Crystal; Symmetry; System; Functional; Remark; Result; measured
tetragonal Ti₃Ag; P4/nmm, No. 129; Li_Ag, on 1 of 8 sublattice sites; r2SCAN; -; DOS within ~0.4 eV of EF 1.102 states/eV per atom; -
LaAuGe; P-6m2; (11-20) surface, 8.8 Å film; PET-MAD-S 1.6 (machine-learned potential); -; E_surf 1.19 J m⁻²; -
Ba3Fe2SnO9; P4/mmm; neutral Ba vacancy (site 1 of 2), 30-atom cell; r2SCAN; -; "DOS within ~0.4 eV of EF 0.287 states/eV per atom; maximum site-projected spin moment 3.029 Bohr magnetons"; -
tetragonal NbW₄Mo₅; P4/mmm, No. 123; Mo_Nb⁰, 40-atom supercell, referenced to the pure elements; r2SCAN+SOC; doubtful: it includes the strain energy of another functional's geometry; formation enthalpy 0.36 eV; -
orthorhombic Si₂GeSn; Pmm2, No. 25; -; LDA; -; DOS within ~0.4 eV of EF 0.123 states/eV per atom; -
trigonal Ba₃SrNb₂O₉; P3̄m1, No. 164; Lu_Nb, on 1 of 4 sublattice sites; LDA; -; "total magnetic moment per cell 1.995 Bohr magnetons; maximum site-projected spin moment 0.500 Bohr magnetons"; -
monoclinic Ta₅Mo; C2/m, No. 12; (100)-oriented surface, 4.9-Å-thick slab; HSE12; -; calculated bandgap energy 0.00 eV; -
MgHf₂Ni₂; -; (100) surface slab, slab thickness of about 7 Å, indexed in the ordered cell, Hf atoms nearest the surface replaced with Ti; r2SCAN; -; total magnetic moment per atom 0.27 μB per atom; -
monoclinic Sc₂Cu₂Zn₃; C2/m, No. 12; (100)-oriented surface, 4.2-Å-thick slab; r2SCAN+D3(BJ); -; DOS within ~0.2 eV of EF 0.680 states/eV per atom; -
tetragonal Co₂PdAl₃; P4/mmm, No. 123; (110)-oriented surface, 4.0-Å-thick slab; HSE12s; doubtful; work function Φ 4.58 eV; -
In5As2Sb3; C2/m; (100) surface, 11.9 Å film; LDA; doubtful: the cells may differ in a second way, such as a distortion that only some of them made, so their differences needn't come from the stated change; DOS within ~0.2 eV of EF 0.362 states/eV per atom; -
rhombohedral Sr₂CaNi₉; R3m, No. 160; -; r2SCAN; doubtful; total magnetic moment per atom 0.24 μB per atom; -
hexagonal Sr₅Al₆; P6̄m2, No. 187; Va_Sr⁰ (16-fold site), 33 atoms/cell; PBEsol; -; DOS within ~0.4 eV of EF 0.660 states/eV per atom; -
orthorhombic Nb₂CoPtGe₂; Pmc2₁, No. 26; -; LDA; -; calculated bandgap energy 0.00 eV; -
rhombohedral YBiO₃; R3̄, No. 148; (101̄1)-oriented surface, 9.8-Å-thick slab; LDA; -; VBM depth below vacuum 5.85 eV; -
monoclinic Au₄Cu; C2/m, No. 12; Hᵢ⁰, supercell of 30 atoms, under gold-rich conditions; OFR2; doubtful: it includes the strain energy of another functional's geometry; formation enthalpy 0.68 eV; -
tetragonal Fe₃GaAl₂; P4/mmm, No. 123; (101)-oriented surface, 10.8-Å-thick slab; PBEsol; -; "average nearest-neighbor distance ⟨dNN⟩ 2.423 Å; slab thickness between the outermost nuclei 9.779 Å; shortest interatomic distance 2.368 Å"; -
tetragonal HfZr₂Pd; P4/mmm, No. 123; Ni_Pd, on 1 of 8 sublattice sites; SOGGA; -; DOS within ~0.4 eV of EF 0.964 states/eV per atom; -
orthorhombic Cd₃Zn₂Se₄Te; Imm2, No. 44; Te_Cd⁰ (next to 2 Se and 2 Te), 30 atoms/cell; mTASK; doubtful: the moment doesn't fit the electron count, so bands are partly filled on this k-mesh; "total magnetic moment per cell 0.659 Bohr magnetons; maximum site-projected spin moment 0.234 Bohr magnetons"; -
δ-AuSn; P6₃/mmc, No. 194; -; r2SCAN+SOC; -; DOS within ~0.4 eV of EF 0.306 states/eV per atom; -
monoclinic Ga₅P₂AsSb₂; C2, No. 5; Si_P (site 1 of 2), on 1 of 6 sublattice sites; r2SCAN; -; "lattice parameter a 5.742 Å; cell length b 29.20 Å; unit cell dimension c 4.076 Å; average of the 4 shortest interatomic distances from the doping site 2.409 Å; relative change in volume per atom 0.395 %"; -
cubic RuPtZnAl; F4̄3m, No. 216; Va_Al⁰, 32 atoms/cell; r2SCAN; -; "mean outward relaxation of the nearest neighbours around the defect -0.006 Å; max. displacement of host atoms 0.045 Å"; -
CsTaAs2O8; C2/m; -; PBEsol; -; εs 10.5; -
tetragonal MgZnS₂; P4̄m2, No. 115; Sb_Zn, on 1 of 8 sublattice sites; r2SCAN; -; "total magnetic moment per cell 1 Bohr magnetons; maximum site-projected spin moment 0.306 Bohr magnetons"; -
trigonal Fe₂Ni₇; P3̄1m, No. 162; -; HSE06; doubtful: it includes the strain energy of another functional's geometry; formation enthalpy -0.11 eV per atom; -
tetragonal Ti₆Cu₅Al; P4mm, No. 99; Va_Cu⁰ (site 1 of 5), 48 atoms/cell; r2SCAN; -; DOS within ~0.4 eV of EF 0.549 states/eV per atom; -
tetragonal HgAl₂S₄; I4̄, No. 82; -; r2SCAN; -; "lattice parameter a 5.580 Å; unit cell dimension c 10.23 Å"; a = 5.488, c = 10.26 Å (defect chalcopyrite, 298 K)
tetragonal Ir₂AgZn₉; P4/mmm, No. 123; Ni_Zn (site 1 of 4), on 1 of 36 sublattice sites; r2SCAN; -; DOS within ~0.4 eV of EF 0.285 states/eV per atom; -
Ru4Rh3; P63/m; (0001) surface, 6.4 Å film; r2SCAN; -; work function Φ 5.14 eV; -
Cu3Au-type MnNi₃; -; As_Ni, on 1 of 24 sublattice sites; PBEsol; doubtful; total magnetic moment per cell 36.67 Bohr magnetons; -
tetragonal Pt₅AlSi; P4/mmm, No. 123; Cd_Al, on 1 of 4 sublattice sites; r2SCAN; -; "lattice parameter a 3.912 Å; unit cell dimension c 6.986 Å; average of the 12 shortest interatomic distances from the doping site 2.843 Å; relative change in volume per atom 1.404 %"; -
1T-NbSe2; P-3m1; -; r2SCAN+rVV10; -; calculated bandgap energy 0.00 eV; NbSe2 (2H, P63/mmc): band gap = 0 eV (a metal, no gap)